DFT (r2SCAN) gives CrFe2PtN (P4/mmm) an energy of formation of -0.3 eV/atom.
DFT (r2SCAN) gives Na2CrIr2S6 (sodium chromium iridium sulfide) (C2/m) an energy of formation of -0.9 eV/atom.
DFT (r2SCAN) predicts that Na3YSc2S6 (sodium yttrium scandium sulfide) (C2/m) has an energy of formation of -2.1 eV/atom.
DFT (r2SCAN) predicts that RbTlCdF4 (rubidium thallium cadmium fluoride) (I4mm) has an energy of formation of -2.4 eV/atom.
DFT (r2SCAN) gives BaIr intermetallic (P6_3/mmc) an energy of formation of -0.3 eV/atom.
DFT (r2SCAN) gives RbYMo2O8 (rubidium yttrium molybdenum oxide) (P-3m1) an energy of formation of -2.6 eV/atom.
DFT (r2SCAN) gives Zr3TiIn intermetallic (Cmcm) an energy of formation of -0.2 eV/atom.
DFT (r2SCAN) gives AgCdInF6 (silver cadmium indium fluoride) (P4_2nm) an energy of formation of -2.3 eV/atom.
r²SCAN+rVV10 predicts that C9H13F6N2O2PRu (P1) has an energy of formation of -0.8 eV/atom.
DFT (r2SCAN) predicts that CuMnIn4S8 (copper manganese indium sulfide) (R3m) has an energy of formation of -0.7 eV/atom.
r²SCAN+rVV10 gives RbTl3Br4 (rubidium thallium bromide) (Cmmm) an energy of formation of -1.2 eV/atom.
r²SCAN+rVV10 predicts that C4H9Br2NO2 (P2_12_12_1) has an energy of formation of -0.4 eV/atom.
r²SCAN+rVV10 gives AuAsO2 (C2) an energy of formation of -0.8 eV/atom.
DFT (r2SCAN) predicts that ScNi2Zn (I4/mmm) has an energy of formation of -0.4 eV/atom.
DFT (r2SCAN) gives Ag4PdF5 (silver palladium fluoride) (I4/m) an energy of formation of -1.1 eV/atom.
r²SCAN+rVV10 predicts that VMo3Se8 (vanadium molybdenum selenide) (P-6m2) has an energy of formation of -0.8 eV/atom.
DFT (r2SCAN) predicts that CaEu2TeO6 (R-3) has an energy of formation of -2.6 eV/atom.
DFT (r2SCAN) gives Hf2Au3 intermetallic (I4/mmm) an energy of formation of -0.5 eV/atom.
DFT (r2SCAN) gives Sc2Mg2Tc intermetallic (I4/mmm) an energy of formation of -0.2 eV/atom.
DFT (r2SCAN) gives La2TiRh4P3 (lanthanum titanium rhodium phosphide) (P-4m2) an energy of formation of -1.2 eV/atom.
DFT (r2SCAN) predicts that SrAu3Ga2 intermetallic (C2/m) has an energy of formation of -0.5 eV/atom.
DFT (r2SCAN) gives Ag3AuF8 (C222) an energy of formation of -1.2 eV/atom.
r²SCAN+rVV10 predicts that Ta3Br7 (tantalum bromide) (Cmce) has an energy of formation of -1.0 eV/atom.
DFT (r2SCAN) predicts that SrCa2PdO5 (strontium calcium palladium oxide) (Immm) has an energy of formation of -2.3 eV/atom.
DFT (r2SCAN) gives YCoRuGa2 intermetallic (I-4m2) an energy of formation of -0.4 eV/atom.
r²SCAN+U predicts that ZnMn3Nb2O9 (zinc manganese niobium oxide) (P3c1) has an energy of formation of -2.5 eV/atom.
DFT (r2SCAN) gives Sc4HfAl5 (P4/mmm) an energy of formation of -0.5 eV/atom.
DFT (r2SCAN) gives La2CoRuGe2 (lanthanum cobalt ruthenium germanide) (P-4m2) an energy of formation of -0.6 eV/atom.
r²SCAN+rVV10 gives Ba3P3I2 (Pnma) an energy of formation of -1.5 eV/atom.
DFT (r2SCAN) gives Hf2Co3Ga4 intermetallic (Fmmm) an energy of formation of -0.3 eV/atom.
DFT (r2SCAN) predicts that Ag2Ga2Sn intermetallic (C2/m) has an energy of formation of 0.1 eV/atom.
r²SCAN+U predicts that CuTa2O6 (copper tantalum oxide) (Imm2) has an energy of formation of -2.6 eV/atom.